{"compound": "Fe-Co-Ni compound Fe₃Co₃Ni₂", "space_group": "Pmmm", "system": "at 6 GPa", "method": "r2SCAN meta-GGA", "magnetic moment per atom [Bohr magnetons per atom]": 1.8}
{"compound": "CrFeCo2P2", "space_group": "P-62m", "method": "DFT (PBE)", "DOS near EF (about ±0.4 eV) [states/eV per atom]": 0.858, "spin polarization near the Fermi level [%]": -15.82, "maximum local spin moment [μB]": 1.908}
{"compound": "iron arsenic sulfide", "space_group": "P2₁/c", "system": "(100) plane strained biaxially by -4.5%, remaining dimensions unchanged", "method": "DFT (PBE)", "remark": "doubtful", "theoretical lowest direct band-gap energy E_dir [eV]": 0.949, "experiment": "unstrained FeAsS (P21/c): band gap = 0.78 eV"}
{"compound": "lanthanum lutetium oxide", "space_group": "I4/mcm", "method": "SevenNet-0 (machine-learned potential)", "remark": "without LO-TO splitting", "highest-frequency Γ mode without LO–TO splitting [cm^-1]": 740}
{"compound": "ordered Cd₀.₅Zn₀.₅O", "space_group": "R3m", "method": "MACE-MPA-0 (machine-learned potential)", "lowest optical phonon frequency at Γ (imaginary shown as negative) [cm^-1]": 62.94}
{"compound": "BrN₂ScV₂", "space_group": "P6̄m2", "system": "+1.5% [11̄00] uniaxial strain", "method": "optB88-vdW", "volume per atom [Å³/atom]": 13}
{"compound": "platinum palladium nickel germanide PtPd₂NiGe₂", "space_group": "P4̄m2", "method": "DFT (PBE)", "formation enthalpy [eV per atom]": -0.5}
{"compound": "niobium phosphide", "space_group": "P6₃/mmc", "system": "wurtzite-type initial configuration", "method": "AM05", "remark": "doubtful", "DOS near EF (about ±0.2 eV) [states/eV per atom]": 0.493, "average vF [10⁵ m/s]": 4.342}
{"compound": "ordered CaMg₀.₅Zn₀.₅NI", "space_group": "Cmm2", "system": "in the unit cell of Ca₂MgCdN₂I₂", "method": "DFT (PBEsol)", "⟨dNN⟩ [Å]": 2.309, "⟨dNN⟩ (Zn site, 2-fold coordination) [Å]": 1.933}
{"compound": "copper(II) fluoride", "system": "2D sheet", "method": "r2SCAN meta-GGA", "unit cell dimension a [Å]": 3.362, "b-axis lattice constant [Å]": 5.214, "⟨dNN⟩ [Å]": 1.912, "thickness excluding van der Waals radii [Å]": 1.880, "shortest center-to-vertex distance in the F coordination polyhedron [Å]": 1.912, "first-shell F bond distance (max.) [Å]": 1.919}
{"compound": "Ti2V2AlN3", "space_group": "P63mc", "system": "at 8 GPa", "method": "PET-OMAD-S (machine-learned potential)", "volume per atom [Å³/atom]": 10}
{"compound": "zirconium tungsten nitride ZrW₂N₃", "space_group": "I4/mmm", "method": "DFT (PBE)", "remark": "without LO-TO splitting", "highest-frequency Γ mode without LO–TO splitting [cm^-1]": 598}
{"compound": "silver niobium nitride AgNbN₂", "space_group": "R3̄m", "system": "in the unit cell of NaNbN₂", "method": "PBE0@PBE", "theoretical band gap [eV]": 2.6}
{"compound": "Ga3N2Sb", "space_group": "P3m1", "system": "+2.25% biaxial strain in the (0001) plane, other dimensions held", "method": "MS2", "remark": "doubtful: the k-mesh, or the interpolation on it, may be too coarse", "DOS near EF (about ±0.2 eV) [states/eV per atom]": 0.181}
{"compound": "Co-Pd compound Co₆Pd", "space_group": "C2/m", "system": "(100) plane strained biaxially by -3%, remaining dimensions unchanged", "method": "DFT (PBEsol)", "⟨dNN⟩ [Å]": 2.371, "shortest center-to-vertex distance in the Pd coordination polyhedron [Å]": 2.481, "first-shell Pd bond distance (max.) [Å]": 2.487}
{"compound": "Zr4VN5", "space_group": "R-3m", "method": "PET-OMat-S (machine-learned potential)", "G_Hill [GPa]": 128.2, "modulus of elasticity (Hill average) [GPa]": 326.0, "C11 [GPa]": 389.9, "C12 [GPa]": 145.2, "C13 [GPa]": 171.7, "C33 [GPa]": 384.1}